Relaxed structures from a DFT study of an O vacancy near the interface of amorphous ZrO2 on amorphous Al2O3

They can include metastable forms and reference structures, such as a clean host or a free molecule. Learned potentials proposed many of the starting structures, and made any amorphous part.

A reaction's end (Al52H2O157Zr40), relaxed in HSE06:
251
Lattice="11 0 0 0 11 0 0 0 23.5601" pbc="T T T"
Al 3.284 7.126 0.076
O 0.701 4.503 0.154
Zr 0.021 6.546 0.17
Zr 4.614 2.232 0.426
Zr 1.1 9.455 0.385
O 9.598 3.08 0.524
O 3.729 5.401 0.549
O 7.117 7.253 0.491
O 2.286 0.143 0.582
Zr 8.112 1.791 0.812
Zr 8.044 8.895 1.048
Zr 4.468 9.972 1.04
O 10.092 8.267 1.058
O 1.659 7.549 1.257
O 4.369 7.75 1.421
O 8.561 10.941 1.423
O 7.414 4.983 1.594
O 0.847 1.941 1.675
O 6.304 9.789 1.721
Zr 5.323 5.753 1.897
O 4.338 1.053 1.992
O 4.983 3.647 2.005
O 10.216 5.842 2.109
Zr 10.993 3.805 2.17
O 0.745 9.797 2.381
O 6.947 1.618 2.593
O 3.307 9.848 2.683
Zr 2.059 0.573 2.76
O 1.582 4.309 3.115
Zr 10.637 8.043 3.069
O 8.486 8.931 3.101
Zr 2.963 7.903 3.217
Zr 8.275 5.335 3.389
O 3.914 6.113 3.364
O 6.642 6.684 3.377
Zr 7.417 10.771 3.378
Zr 5.154 2.368 3.597
O 9.469 3.586 3.562
O 1.248 7.068 3.888
O 3.265 1.579 4.109
O 9.011 0.7 4.232
O 6.947 3.94 4.218
O 9.381 6.944 4.384
O 6.085 9.604 4.444
O 0.951 0.718 4.456
Zr 2.664 4.975 4.621
O 4.41 3.906 4.691
Zr 7.458 7.95 4.865
Zr 8.33 2.496 5.02
O 10.898 8.947 4.961
O 3.467 8.388 5.097
O 6.427 1.503 5.177
Zr 10.378 10.811 5.535
O 1.818 3.394 5.676
O 7.512 6.003 5.728
O 8.505 9.591 5.677
Zr 2.288 1.39 5.96
Zr 5.841 4.754 5.978
Zr 10.89 7.146 6.08
Zr 4.767 9.465 6.101
O 1.597 5.924 6.152
O 4.101 0.416 6.291
O 9.994 1.93 6.273
O 10.201 5.167 6.301
O 4.152 5.897 6.437
O 6.48 8.34 6.631
O 7.725 3.492 6.689
O 1.22 10.873 6.77
O 4.871 3.273 7.171
Zr 0.736 4.139 7.224
Zr 5.736 1.433 7.41
O 1.12 8.103 7.421
Zr 8.5 5.255 7.542
O 7.759 0.823 7.632
Zr 2.889 6.917 7.642
Zr 7.782 9.722 7.564
O 9.875 10.456 7.601
O 9.427 7.284 7.666
O 1.536 2.321 7.921
O 3.787 8.739 7.898
O 5.796 10.376 7.894
O 6.423 5.296 7.977
Zr 9.541 1.613 8.256
O 10.016 3.726 8.422
O 1.5 5.518 8.535
Zr 0.693 9.852 8.455
O 3.998 1.061 8.876
Zr 5.085 4.214 8.998
O 6.171 2.445 9.192
O 4.052 6.035 9.398
Zr 4.268 10.087 9.45
O 10.96 0.712 9.527
O 8.245 9.179 9.468
O 8.623 5.58 9.573
O 3.183 3.682 9.74
O 2.187 10.45 9.683
Zr 2.267 1.814 9.768
Zr 9.473 7.447 9.929
O 0.064 8.686 10.041
O 8.923 2.18 10.114
O 2.448 7.546 10.302
O 5.529 8.589 10.386
Zr 2.075 5.372 10.458
O 0.835 3.725 10.643
Zr 9.623 4.03 10.612
O 5.854 10.997 10.608
O 5.613 4.089 11.041
Zr 5.644 1.908 11.078
O 10.7 6.066 11.076
Zr 4.511 7.057 11.131
Zr 7.235 9.623 11.214
H 3.508 9.82 11.338
O 3.737 1.675 11.448
Zr 10.22 0.81 11.467
O 8.462 7.881 11.613
Zr 1.707 8.998 11.585
O 1.333 1.43 11.717
O 8.242 0.294 11.925
O 8.3 4.44 12.14
O 10.203 2.685 12.232
O 3.19 5.795 12.194
O 6.239 6.519 12.204
H 3.463 8.192 12.243
Al 6.588 4.784 12.278
O 0.021 10.112 12.302
Al 0.898 3.163 12.366
Al 2.777 1.223 12.898
O 6.502 2.119 12.903
Al 10.803 6.279 12.86
O 1.157 7.448 13.013
Al 7.58 7.348 13.138
O 0.649 4.755 13.225
O 6.941 9.095 13.173
O 2.153 10.482 13.432
Al 8.14 1.338 13.5
O 2.205 2.87 13.558
O 9.13 6.315 13.679
O 4.28 0.639 13.813
Al 2.737 6.657 13.788
O 9.839 0.737 13.85
O 6.661 4.623 14.043
Al 8.449 4.562 14.148
Al 0.342 10.671 14.072
Al 5.647 1.551 14.383
O 8.675 2.823 14.436
O 3.46 8.225 14.389
Al 3.588 10.041 14.506
O 4.426 5.913 14.632
O 7.044 0.473 14.691
Al 1.522 4.082 14.839
Al 6.865 9.701 14.844
O 6.797 7.335 14.922
O 0.848 1.184 15.113
Al 10.23 2.113 15.098
O 1.977 5.815 15.238
Al 4.907 7.557 15.247
Al 5.426 4.648 15.287
O 10.824 9.637 15.405
O 5.236 2.841 15.535
O 10.83 3.824 15.508
O 5.211 9.52 15.477
O 8.237 9.19 15.834
O 8.439 5.208 15.975
O 3.094 10.853 15.991
Al 8.208 7.324 16.103
Al 2.181 1.358 16.246
O 2.384 3.196 16.181
O 9.98 7.085 16.396
O 9.613 1.218 16.499
Al 9.334 10.42 16.549
Al 10.239 5.182 16.619
Al 0.063 8.455 16.691
O 4.366 7.341 16.907
Al 2.245 6.239 16.982
O 5.85 4.875 17.058
Al 4.368 10.345 17.208
Al 5.498 2.454 17.316
O 1.631 7.912 17.344
O 5.301 0.781 17.465
O 7.249 2.857 17.528
Al 7.642 4.659 17.509
O 0.707 5.5 17.544
O 7.367 7.159 17.691
Al 8.491 1.65 17.753
O 10.361 9.701 17.82
O 8.03 10.967 17.828
O 2.451 1.555 17.956
Al 2.515 3.394 17.976
Al 5.639 7.648 18.041
O 9.573 4.374 18.121
O 3.175 5.183 18.074
O 5.551 9.373 18.226
O 2.977 10.074 18.401
O 4.386 3.18 18.587
Al 4.885 4.997 18.626
Al 2.138 8.653 18.879
Al 6.913 10.23 18.926
O 1.146 3.55 19.153
Al 0.126 5.051 19.228
O 9.1 2.055 19.326
O 7.6 5.107 19.253
O 5.314 6.585 19.38
Al 10.685 10.374 19.429
Al 2.661 0.506 19.455
Al 8.009 6.935 19.471
O 9.74 6.827 19.677
O 7.661 8.823 19.715
O 0.839 0.632 19.761
Al 8.794 3.829 19.78
O 0.675 8.978 19.842
O 1.121 6.23 20.175
O 3.038 7.915 20.175
O 6.686 0.412 20.295
Al 0.978 2.31 20.402
O 2.729 1.998 20.48
O 5.324 4.431 20.456
Al 3.957 3.213 20.576
Al 0.011 7.542 20.61
O 9.434 10.787 20.574
Al 8.24 1.279 20.723
O 10.234 4.221 20.75
O 3.726 10.627 20.765
Al 2.684 6.303 21.014
O 7.809 3.037 21.061
Al 5.701 6.072 21.184
O 7.257 6.941 21.189
Al 5.248 0.278 21.448
O 2.966 4.521 21.353
Al 7.227 8.677 21.418
Al 3.944 8.876 21.391
O 5.039 2.219 21.6
O 5.644 9.355 21.701
Al 6.349 3.456 21.847
O 4.304 6.945 21.945
O 0.425 2.403 22.111
O 0.051 8.047 22.315
Al 9.502 10.628 22.322
O 8.444 1.012 22.497
Al 10.318 3.843 22.562
O 6.358 5.06 22.602
O 8.381 9.294 22.598
O 1.932 6.338 22.666
O 9.396 5.489 22.958
Al 2.468 4.539 23.118
O 3.099 8.923 23.053
O 0.031 10.937 23.085
O 5.056 0.343 23.225
O 2.743 2.769 23.449
Al 1.244 1.532 23.504
O 6.552 2.685 23.509
Al 7.724 5.696 23.521
